α-bismuth oxide, with r2SCAN cell and atomic positions by G₀W₀@HSE06 -> calculated smallest direct band-gap energy Eg,dir 4.05 eV; vs measured: Bi2O3 (β, tetragonal, P-421c): band gap 2.58 eV
L12-ordered Mn3Ir by HSE06+D3 -> a-axis length 3.860 Å; vs measured: a = 3.78 Å (L12 (AuCu3 type))
Pb2VO2(SeO3)2Cl (space group P21) by HSE06+D3 -> calculated smallest direct band-gap energy Eg,dir 2.64 eV
cubic potassium zinc fluoride by RPBE (remark: of the electrons alone, at long wavelengths) -> refractive index (RI) 1.52, birefringence magnitude 0.000; vs measured: refractive index 1.53 (at 589 nm)